Simulation summary

amorphous InGaZnO4, Zn atom (bonded to 4 O; 3.99 Å from the defect) at an O vacancy holding one H (charge +1; as H on metal; the missing O was bonded to 3 In and 1 Zn; nearest metals Zn at 2.1 Å, In at 2.1 Å, In at 2.6 Å, In at 2.8 Å and Ga at 3.0 Å)
functional: r²SCAN
remark: not checked against measurements; a learned potential made the glass; the structure isn't a minimum in HSE06; without the cell's charged background, about 0.2 eV higher per unit of positive charge; with the core hole its sign may differ
initial-state Zn 1s core-level binding energy shift relative to the Zn average in the defect-free film: -0.02 eV
initial-state Zn 1s core-level binding energy shift relative to the same atom in the defect-free structure: 0.02 eV